1. CdCl3Cs2F (Immm): r2SCAN+rVV10 shifted to the HSE06 gap photon energy hν at the 1 per micron onset of direct absorption 5.45 eV, theoretical absorption onset relative to the band gap 0.51 eV, photon energy hν at the 10 per micron onset of direct absorption 6.12 eV, absorption coefficient at 589 nm from direct transitions 0.00 per μm, ideal solar cell efficiency for a 0.5 μm thick absorber with direct absorption only 0.0 %
2. AgPdRh2Sc4 (R-3m): r2SCAN meta-GGA 3d orbital population per Sc atom (occupied states) 1.8, occupied Sc 3d band center relative to the Fermi level -2.37 eV, 4d orbital population per Rh atom (occupied states) 8.5, occupied Rh 4d band center relative to the Fermi level -2.68 eV, 4d orbital population per Pd atom (occupied states) 9.3, occupied Pd 4d band center relative to the Fermi level -3.90 eV
3. CaIn2Mg2Sr (P-3m1): r2SCAN meta-GGA Drude plasma energy ħΩ_p 3.40 eV, root-mean-square Fermi velocity 5.51 ×10⁵ m/s, resistivity–mean free path product (ρλ) 25.0 ×10⁻¹⁶ Ω m², plasma frequency along the direction where it is lowest 3.29 eV, max. plasma freq. 3.46 eV, resistivity–mean free path product along the best axis 25.0 ×10⁻¹⁶ Ω m²
4. K2O11Ta4 (R-3c): r2SCAN meta-GGA density-of-states mass of conduction electrons 5.7 m_e, N_C (300 K) 3.4e+20 cm^-3, gap to the next-higher conduction band 0.05 eV, hole eff. mass 2.8 m_e, DOS effective mass m*_DOS (holes) 4.4 m_e, effective DOS N_v (T = 300 K) 2.3e+20 cm^-3